Simulation summary

Within hybrid DFT (HSE06), a S_O center in alpha-quartz GeO2 in No. 152 (charge +1, spin 1/2, about C1 symmetry, nucleus: O with 2 Ge at 1.73 to 1.75 Å, 3.02 Å from the atom with the most spin) (remark: a lower, rearranged state exists) is found to have a ¹⁷O HFC principal value A_ii (lowest in magnitude) of 0.31 MHz, a principal component of A(¹⁷O) with the second-largest magnitude of 0.72 MHz, a largest-magnitude principal value of the ¹⁷O hyperfine tensor of -15.5 MHz and a core contribution to the ¹⁷O Fermi contact term of 4.15 MHz.

Al on Ti's site next to F on O's site in rutile TiO2 in P42/mnm (charge +1, spin 1/2, about C1 symmetry, nucleus: Al with 5 O at 1.85 to 1.94 Å and 1 F at 1.92 Å, part of the defect, 1.94 Å from the atom with the most spin) was studied in r2SCAN on HSE06 geometries (remark: the isotropic part lacks core polarization), where its isotropic ²⁷Al HFCC equals -19.6 MHz and its ²⁷Al dipolar hyperfine coupling b (A_∥ = a_iso + 2b) equals 0.91 MHz.

Within DFT (r2SCAN), one impact of a neutral 25 eV Kr atom on Si(100)-(2×1) with Cl-saturated dimers (1 Cl on each dimer Si) (at the instant of maximum force on the projectile, normal incidence onto a 0 K slab, aimed 0.1 Å from the highest Si, flight line 0.75 Å from Cl (1.9 Å above the top) and 0.10 Å from Si (at the top)) (remark: not checked against measurements; one trajectory, not a mean) is found to have an E_pot relative to the resting slab plus the isolated projectile of 7.79 eV.

Within DD-r2SCAN, a Co_Zn center in cubic ZnS (ground-state configuration in each charge state) (remark: not checked against measurements) is found to have a relaxation volume (charge state -1, electron reservoir at the VBM) of -3.3 Å3, a relaxation volume of the defect with charge -1, electron chemical potential at the CBM of -13.2 Å3, a slope of defect formation energy vs. (001) biaxial tensile strain, charge state -1, Fermi level at VBM of 13 meV/%, a strain derivative of the defect formation energy for uniaxial stress along [110] (tensile strain positive), charge state -1, E_F at the VBM, minimum over defect orientations of 2 meV/% and a formation energy change per unit tensile strain under [110] uniaxial stress, highest value over orientations, q = -1, E_F at the valence band maximum of 12 meV/%.

Within r2SCAN on rescaled PBEsol geometries, a freestanding 1.2-nm-thick (111)-oriented thin film of Ni in No. 225 (6-layer slab at 300 K, current in the [10-1] direction) (remark: not checked against measurements) is found to have a ballistic conductance per unit width for a Fermi level shift of -0.2 eV of 22.7 G₀/nm, a ballistic conductance per unit width for a Fermi level shift of -0.1 eV of 23.1 G₀/nm, a ballistic conductance per unit width for a Fermi level shift of +0.1 eV of 23.9 G₀/nm and a ballistic conductance per unit width for a Fermi level shift of +0.2 eV of 25.0 G₀/nm.

Within LAK on r2SCAN geometries, an In atom (neighbours O at 2.04, 2.05, 2.10 and 2.28 Å; nearest metal Ga at 3.07 Å; 2.33 Å from the defect) at an O vacancy with one H 3.4 Å away (charge 0; as H on metal; the missing O was bonded to 3 In and 1 Ga; the metals nearest to the vacant site are In at 1.6 Å, Ga at 2.2 Å, In at 2.3 Å, In at 3.3 Å and Ga at 3.6 Å) in In-Ga-O in the amorphous phase (In:Ga at. ratio 1:1) (remark: a learned potential made the glass; this form is never the stable one in HSE06) is found to have a s-channel spin population in the atom's projector augmented-wave sphere of 0.023 electrons, an α minus β p-electron population in the atom's PAW sphere of 0.034 electrons and a d-orbital spin population in the atom's PAW sphere of 0.013 electrons.

Within PW6B95-D3(BJ)//ωB97X-D3(BJ), the gas-phase protolysis W(OH)3Br2 + H2O → W(OH)4Br + HBr (remark: the same calculation in ωB97M-V missed its lab check on activation energies; strong spin-orbit coupling is left out) is found to have an enthalpy of TS 1 of 2 at 298 K relative to the separated reactants, doublet surface of -8.6 kJ mol⁻¹.

Within HSE06 on r2SCAN geometries, an In atom (bonded to 5 O and 1 H; to 6 O without the defect; 1.91 Å from the defect) at interstitial H (charge -1; as H on metal; nearest metals In at 1.8 Å, In at 1.9 Å, Zn at 2.7 Å, Zn at 3.0 Å and In at 3.2 Å) in a-InGaZnO (In:Ga:Zn = 2:1:1) (remark: such values missed their lab check, which had only other elements; a learned potential made the glass; usually not the lowest form at this charge) is found to have an indium-115 quadrupolar coupling C_Q of -150 MHz.